Simulation summary

1. LaAl(PO4)2 [P-3]: DFT (r2SCAN) highest polar longitudinal frequency 1192 cm-1
2. wurtzite-derived β-CuGaO2: DFT (r2SCAN) highest polar longitudinal frequency 711 cm-1
3. ordered Sc0.125Ga0.875N [Cm]: DFT (r2SCAN) highest polar longitudinal frequency 740 cm-1
4. CrCuO12V4 [C2]: r2SCAN+U and HSE06 highest polar longitudinal frequency 977 cm-1
5. CdMgSSe [P3m1]: r2SCAN and r2SCAN+rVV10 highest polar longitudinal frequency 357 cm-1
6. B2CoInO6 [R-3]: r2SCAN+U highest polar longitudinal frequency 1375 cm-1
7. NaZn4As3 [R-3m]: DFT (r2SCAN) highest polar longitudinal frequency 255 cm-1
8. Ca4O20Si4Ti3Zr [P-1]: DFT (r2SCAN) highest polar longitudinal frequency 1020 cm-1
9. AgOSeY [P4/nmm]: DFT (r2SCAN) highest polar longitudinal frequency 562 cm-1
10. K8Sb4Sn [Fd-3m]: r2SCAN and r2SCAN+rVV10 highest polar longitudinal frequency 167 cm-1
11. O5PbTi2 [Pmmn]: DFT (r2SCAN) highest polar longitudinal frequency 950 cm-1
12. La2ScAlS6 [P21/c]: DFT (r2SCAN) highest polar longitudinal frequency 410 cm-1